When tetragonal OsFeLaSi2 [I-4m2, tetragonal] is calculated with r2SCAN, the theoretical band gap E_g is 0.00 eV.
When tetragonal ZnMg2O3 [I4/mmm, tetragonal] is calculated with an optimally tuned hybrid with spin-orbit coupling, the theoretical band gap E_g is 5.67 eV.
We ran r2SCAN on orthorhombic GaNiTa [Pnma, orthorhombic] and found that its theoretical band gap E_g is 0.00 eV.
We ran r2SCAN on triclinic Nd8BiO32As7 [P1, triclinic] (remark: 4f levels left out) and found that its theoretical band gap E_g is 2.75 eV.
When monoclinic Zr2ThO6 [C2/m, monoclinic] is calculated with r2SCAN, the theoretical band gap E_g is 5.02 eV.
We ran HSE06 on monoclinic Zn2Cs6O5 [Cm, monoclinic] and found that its theoretical band gap E_g is 3.15 eV.
We ran G0W0 with spin-orbit coupling on monoclinic ReVZrO8 [P2_1, monoclinic] and found that its theoretical band gap E_g is 3.54 eV.
We ran DD-r2SCANH with spin-orbit coupling on orthorhombic TlBO3 [Pnma, orthorhombic] and found that its theoretical band gap E_g is 3.14 eV.
We ran HSE06 on monoclinic IrAlI2Br4 [C2/c, monoclinic] and found that its theoretical band gap E_g is 2.87 eV.
We ran r2SCAN on VO(AsO4) [P4/n] and found that its theoretical band gap E_g is 2.41 eV.
We ran r2SCAN on Sr8Hf3Ge5O24 [I41/a] and found that its theoretical band gap E_g is 3.78 eV.
We ran DD-r2SCANH with spin-orbit coupling on ZrGeO4 [I41/a] and found that its theoretical band gap E_g is 6.64 eV.